Calculations on rocksalt RbCl (#225) (+3% biaxial strain in (001), no Poisson relaxation) with DFT-PBE yield a theoretical lowest direct band-gap energy E_dir of 4.648 eV. Experiment gives unstrained RbCl (rocksalt, Fm-3m) a band gap of 8.2 eV (80 K, direct, Γ15(3/2)-Γ1 interband threshold, optical absorption).

With HSE06@PBE, we obtain for Zn2SSe (#156) (biaxially strained by +3% in the (0001) plane) a theoretical lowest direct band-gap energy E_dir of 2.499 eV.

With DFT-PBEsol, we obtain for Sc2TaNbO8 (P2) (-1.2% uniaxial strain along [100]) a theoretical lowest direct band-gap energy E_dir of 3.695 eV.

Calculations on cubic ScN (uniaxially strained by +1% along [001]) with DFT-HSE06 (remark: doubtful: the step to a band edge, which was taken from another method's bands, may not hold here) yield a theoretical lowest direct band-gap energy E_dir of 2.016 eV. As measured, unstrained ScN (rock-salt, Fm-3m) has a smallest direct gap of 2.1 eV.